DFT results

formula & space group & system & theory & atomic volume [A^3/atom] \\
\hline
BaO$_{6}$PbTi$_{2}$ & P4/mmm & biaxial ε$_{∥}$ = +2%, (110) plane & PBE & 13.1 \\